## amorphous SiO2 with 4.1 OH/nm², bis(ethylcyclopentadienyl)ruthenium adsorbed on a full inhibitor layer of (3-aminopropyl)triethoxysilane (bound by APTES + H* → SiC7H18NO2* + C2H6O; 1.4 per nm²), in-plane cell area 1.45 nm²
r2SCAN+rVV10 results
remark: not checked against measurements; one patch of a glass that a learned potential made; the slab has a lower form
molecular adsorption energy (negative if bound): -0.87 eV

## Pd2Si (space group P-62m, No. 189), (10-11) facet, outer planes as cut: Pd/Pd/Pd/Pd at depths of 0.0/0.5/0.8/1.1 Å
rev-vdW-DF2 results
remark: not checked against measurements
surface energy σ (at mid-range chemical potentials): 2.1 J/m²
surface energy σ (Si-poor limit): 1.9 J/m²
surface energy σ (Si-rich limit): 2.5 J/m²

## amorphous InGaZnO4, In atom (bonded to 5 O at 2.05 to 2.23 Å), defect-free, quenched sample 3
HSE06 on r2SCAN geometries results
remark: such values missed their lab check, which had only other elements; a learned potential made the glass
¹¹⁵In quadrupolar coupling constant C_Q: 323 MHz

## ordered Hf0.5Zr0.5O2 (space group Pc, No. 7), point defect Mn(Hf), net spin moment: 3 μB for charge 0, 4 μB for charge -1
HISS results
remark: such barriers missed their lab check, and real ones can be far lower
Marcus-theory energy barrier to electron capture, initial charge 0: 1.41 eV

## near-interfacial V_O defect with one N atom added, a-Al2O3 on a-InGaZnO4, 1.2 Å from interface 1 on the amorphous Al2O3 side
HSE results
remark: one site in one model
net spin moment, q = -1: 0.00 Bohr magnetons
d(N–Al), shortest bond of the N atom, q = -1: 1.761 angstrom
intrinsic atomic orbital (IAO) partial charge of N in charge state -1: -1.11 e

## Zn17Y2 (space group R-3m, No. 166), structure optimized with r2SCAN
r2SCAN + spin-orbit coupling results
⟨vF⟩: 7.86 ×10⁵ m/s

## Bi adatom on free-standing monolayer black phosphorus
HSE results
remark: such sites, shapes and spins missed their lab check
μ_spin, net, at charge +1: 0.0 Bohr magnetons
nearest-neighbour Bi–P distance in charge state +1: 2.62 angstrom
z(Bi) − z(outer atomic plane), charge state q = +1: 1.86 angstrom
Bader charge of the Bi atom in charge state +1: 0.46 e
μ_spin, net, at charge 0: 1 Bohr magnetons
nearest-neighbour Bi–P distance in charge state 0: 2.53 angstrom

## gas-phase oxidative addition Ir(EtCp) + CH3OH → IrH(CH3O)(EtCp)
PBE0-D3(BJ)//ωB97X-D3(BJ) results
remark: the same calculation in ωB97M-V missed its lab check on transition metals' reaction enthalpies; strong spin-orbit coupling is left out
enthalpy change from reactants to products at 298 K: -271.7 kJ/mol

## hexagonal GaN (P63mc) in which Se substitutes for 2.08% of the N (dopant concentration 9.2×10²⁰ cm⁻³), regularly spaced neutral dopants, constrained to the pristine r2SCAN cell, no SO coupling
TASK on r2SCAN geometries results
remark: not checked against measurements
folding-corrected band slope dE/dk at the Fermi surface relative to the undoped band's: 0.99
retained spectral weight (unfolded band, Fermi surface): 94 %
contribution of selenium orbitals to the band on the Fermi surface (FS): 0.6 %
fraction of the band on the replaced host atom prior to doping, at the Fermi surface: 1.3 %

## third intermediate in the aqueous oxidation of the Ge-H bond of GeF3-H by HO2⁻, 3 further explicit waters, etchant at 1 mol/L, multistep oxidation; at this point: adduct
ωB97M-V/SMD//B3LYP-D4 results
WBI(Ge–H_leaving): 0.83
net atomic charge of the germanium centre from intrinsic atomic orbitals: 1.54 e
leaving H atom charge (IAO): -0.18 e

## TiN (space group Fm-3m), in tension along [221], other stresses relaxed
r²SCAN results
remark: past the first instability in r2SCAN
d(Ti–N) of the most stretched bond at tensile strain ε = 15%: 2.242 angstrom
d(Ti–N) of the most stretched bond at tensile strain ε = 17.5%: 2.269 angstrom
d(Ti–N) of the most stretched bond at tensile strain ε = 20%: 2.296 angstrom
d(Ti–N) of the most stretched bond at tensile strain ε = 22.5%: 2.326 angstrom
d(Ti–N) of the most stretched bond at tensile strain ε = 25%: 2.357 angstrom
d(Ti–N) of the most stretched bond at tensile strain ε = 27.5%: 2.390 angstrom

## AlClI2 adsorbed on Al/Sc-terminated Al3Sc(111)
detailed balance with unit sticking on RPBE//rev-vdW-DF2 results
remark: the same calculation in rev-vdW-DF2 missed its lab check on binding energies
log10 of the desorption rate constant in s⁻¹ at 200 °C: 5.4
log10 of the desorption rate constant in s⁻¹ at 300 °C: 7.4
log10 of the desorption rate constant in s⁻¹ at 400 °C: 8.7

## the reaction Ru(CH2CHCHCH2)(PhEt)* + O* → Ru(CH2CHCHCH2)* + cyclo[C(CH2CH3)CH(O)CHCHCHCH]* on Ru(10-11), PhEt: ethylbenzene
optB88-vdW//rev-vdW-DF2 results
remark: this method puts whole depositions too far uphill
reaction energy with each species adsorbed separately: 0.85 eV

## free pair of neutral carbon and hafnium atoms, lowest state found, V(r)/(Z_1Z_2e²/4πε_0r)
scalar-relativistic r2SCAN results
remark: not checked against measurements
V(r)/[Z₁Z₂e²/(4πε₀r)] at a separation of 0.5 Å: 0.0527
V(r)/[Z₁Z₂e²/(4πε₀r)] at a separation of 0.6 Å: 0.0352
V(r)/[Z₁Z₂e²/(4πε₀r)] at a separation of 0.7 Å: 0.0235

## gas-phase reaction BiH2(vinyl) → BiH + C2H4
PBE0-D3(BJ) results
remark: not checked against measurements; the products need a change of spin
HTS − H_reactants at 298 K, single step: 107.4 kJ/mol
single-step entropy of activation, ΔS‡, at 298 K and 1 bar: -3 J/(mol K)

## the reaction CH2CHC* → CHCHC* + H* on Ir(211)
optB88-vdW//rev-vdW-DF2 results
remark: the same calculation in rev-vdW-DF2 missed its lab check
activation barrier relative to the adsorbed reactant: 0.27 eV

## fluorine-functionalized amorphous Al2O3 at a coverage of 7.2 F/nm², reaction [C6H7N]* + MoO2Cl2 → [C6H7N]·MoO2Cl2 at a full inhibitor layer of aniline (bound by aniline → aniline*; 0.9 per nm²), in-plane cell area 1.11 nm²
r2SCAN+rVV10 results
remark: not checked against measurements; one patch of a glass that a learned potential made; the slab has a lower form
apparent activation energy relative to the separated reactants: 0.43 eV
activation energy from the adsorbed state: 1.45 eV
reaction energy to the adsorbed products, relative to the separated reactants: 0.42 eV
net reaction energy with reactants and products at infinite separation: 1.42 eV

## H-covered Si(001)-2×1, with one As atom in the nearest like top site that isn't bonded to the site, reaction H* + H* → H2(g) (recombinative desorption) at neighbouring atoms of two dimers in one row (Si-H and Si-H), no H on As, 2.36 nm² cell
r2SCAN+rVV10 results
remark: this method missed its lab check on barriers
forward activation energy: 2.34 eV
Ea,rev (from adsorbed products): 0.08 eV
overall kinetic barrier for reaction and desorption (largest cumulative climb between any state and a later one): 2.34 eV

## clean Si(001)-2×1, band of the bend of SiH bonded to three Si (the higher in wavenumber of 2 such; one mode per cell) at the reacting site after the step BH3(g) → BH2* + H* (at the two atoms of one dimer (bare Si and bare Si)), 2.4 nm² cell
rev-vdW-DF2 results
remark: the product may have lower forms
harmonic vibrational wavenumber ν̃: 594 cm^-1

## polar o-ZrO2 with 6.25% of the cations replaced by Sr and 3.12% of the O sites left vacant as compensation, mechanically free, single Zr30Sr2O62 SQS, monodomain, long axis as 1, polarization as 3, sign of P taken from the fluorite reference
r²SCAN results
remark: not checked against measurements
elastic stiffness C11: 319 GPa
elastic stiffness C22: 335 GPa
elastic stiffness C33: 343 GPa
elastic stiffness C23: 112 GPa
elastic stiffness C13: 100 GPa
elastic stiffness C12: 124 GPa

## amorphous multicomponent oxide with In, Ga and Zn cations in a mole ratio of 1:4:1, O atom (bonded to 1 In, 2 Ga and 1 Zn; 3.00 Å from the defect) at an O vacancy (charge 0; the missing O was bonded to 1 In and 2 Ga; nearest metals Ga at 1.6 Å, Ga at 1.7 Å, In at 2.0 Å, Ga at 3.0 Å and Ga at 3.3 Å)
r²SCAN results
remark: such values missed their lab check; a learned potential made the glass
oxygen-17 quadrupolar coupling C_Q: -3.27 MHz
quadrupolar asymmetry parameter ηQ: 0.69

## Cu at the Σ5 (210)/[001] symmetric tilt GB in body-centred cubic Mo, 1 solute atom per 0.89 nm²
r²SCAN results
remark: this method missed its lab check
E_seg at the most favorable segregation site, relative to a substitutional site in bulk Mo (negative if bound): -1.05 eV

## TaF4(OH2)⁺ + F + 2e⁻ channel in electron ionization of gaseous TaF5(OH2)
B2GP-PLYP-D3(BJ)//ωB97X-D3(BJ) results
remark: not checked against measurements
thermochemical reaction threshold ΔE(0 K): 12.84 eV

## the gas-phase reaction [SnH2]2 → 2 SnH2
a collision-limit estimate on ωB97M(2)//PBE0-D3(BJ) results
remark: not checked against measurements
log₁₀ of the upper-bound high-pressure-limit rate coefficient in s⁻¹ at 200 °C: 0.1
log₁₀ of the upper-bound high-pressure-limit rate coefficient in s⁻¹ at 300 °C: 3.0
log₁₀ of the upper-bound high-pressure-limit rate coefficient in s⁻¹ at 400 °C: 5.0